Simulation summary

Q: What does PBEsol on HSE06 geometries give for interstitial C in β-Si3N4 (space group P63/m) (charge -1, spin 1/2, about Cs symmetry, nucleus: Si with 3 N at 1.72 to 1.74 Å and 1 C at 1.85 Å, 2.52 Å from the atom with the most spin, mean of 2 alike)?
A: The net spin on the atom (in its Voronoi cell) is 0.033 electrons.